DFT results

PBEsol gives Hg<sub>2</sub>Mg<sub>4</sub>Te<sub>3</sub>S<sub>3</sub> (P1) a ΔE<sub>f</sub> of -0.76 eV/atom. PBEsol predicts that Pb<sub>4</sub>Al<sub>4</sub>Sc<sub>3</sub>Y (Cm) (remark: without LO-TO splitting) has a top zone-centre optical mode of 273 1/cm.